HSE06 run on an O vacancy with added 2 H near the interface of HfO2 on Ge(001), 0.4 Å into the amorphous HfO2 from interface 1, the upper (001) face of Ge against HfO2 (remark: one site in one model; one charge is only metastable; the passivant doesn't stay bonded at the defect; includes a wider rearrangement of the stack; an unsure charge correction; this method missed its lab check) finished: transition level above valence band of Ge (+4/+3) = -0.24 eV, transition level above valence band of Ge (+4/+2) = -0.27 eV
r2SCAN run on H_i in the interfacial region of GeO2 on Ge(001), 2.5 Å into the Ge from interface 2, bonded to 1 O at charge +1, bonded to 1 Ge at charge -1 (remark: one site in one model; one charge is only metastable; includes a wider rearrangement of the stack; the same calculation in HSE06 missed its lab check) finished: transition level above valence band of Ge (0/-1) = -0.04 eV
HISS run on Ge vacancy near the SiO2/Ge(001) interface, 2.0 Å into the Ge from interface 1, at a site bonded to 4 Ge (remark: one site in one model; a metastable level in HSE06; not converged with the cell's size; the same calculation in HSE06 missed its lab check) finished: transition level above valence band of Ge (0/-1) = 0.32 eV, transition level above valence band of Ge (-1/-2) = 0.39 eV